Computed values

Task: estimate the PBEsol on r2SCAN geometries result for Sn on W's site in amorphous W39Si23N38 (mean over sites) (remark: not checked against measurements; a learned potential made the glass; some hops end in hardly any well; sites were chosen for an easy hop of the host's atom).
Answer: activation barrier for a jump into an adjacent vacant W site 1.32 eV

Task: estimate the PBEsol on r2SCAN geometries result for Zn_W substitutional defect in amorphous Ru₄₆W₂₈N₂₆ (mean over sites) (remark: not checked against measurements; a learned potential made the glass; other atoms move most in some hops; some hops end in hardly any well; only 2 sites gave a value; sites were chosen for an easy hop of the host's atom).
Answer: activation barrier for a jump into an adjacent vacant W site 0.68 eV

Q: What does r2SCAN give for Au_W substitutional defect in amorphous W₅₀Si₂₀N₃₀ (mean over sites) (remark: not checked against measurements; a learned potential made the glass; only 2 sites gave a value; sites were chosen for an easy hop of the host's atom)?
A: The activation barrier for a jump into an adjacent vacant W site is 0.45 eV.